Computed values

compound, system, method, remark, minimum bond distance r_min(Ir–Ir) [Å], longest Ir-Ir bond distance [Å], iridium–carbon bond distance to the adsorbate [Å], iridium–ruthenium bond distance to the adsorbate [Å]
adsorbate-free Ir(111), "surface Ir atom (bonded to 9 Ir, and to C and Ru of the adsorbate; level with the adsorbate-free surface's top heavy atom) beside reacted Ru(EtCp)2 (split into C14H17Ru (on Ir) and H (on Ir)), coverage 0.98 per nm²", r2SCAN+rVV10, other products may be lower, 2.67, 2.85, 2.19, 2.58